Calculated properties

NbMo3Se7Te in P3m1, P = 4.5 GPa
functional: SCAN+rVV10
volume per atom: 19.8 Å3/atom

RuPSe in P2_1/c
functional: PET-OMAD-S (machine-learned potential)
volume per atom: 16.0 Å3/atom

V6N in P-31m, on the lattice of Mn6N
functional: DFT-LDA
theoretical band-gap energy: 0.00 eV

SrCuAgGeSSe3 in P1
functional: DFT (PBEsol)
remark: without LO-TO splitting
top zone-centre optical mode: 363 1/cm

Co3Al2Si in P4/mmm
functional: DFT (PBEsol)
ΔEf: -0.63 eV per atom

MnIr3 in Pm-3m
functional: TPSS
density of electronic states g(E) within roughly 0.2 eV on either side of the Fermi level: 1.039 states/eV per atom
average band velocity magnitude at EF: 3.564 10⁵ m/s
DOS spin polarization near EF: 62.34 %
highest spin magnetic moment among all atomic sites: 2.958 Bohr magnetons

TiRe3S5Te3 in P3m1
functional: r²SCAN+D3(BJ)
theoretical density: 7.733 g/cm3
average distance from each atom to its closest neighbor: 2.472 angstrom
a: 3.350 angstrom
unit-cell parameter c: 25.40 angstrom
average nearest-neighbor distance at the 6-coordinate Re site: 2.502 angstrom

Zr3Cu4Si2 in P-62m
functional: optB88-vdW
density of electronic states g(E) within roughly 0.2 eV on either side of the Fermi level: 0.394 states/eV per atom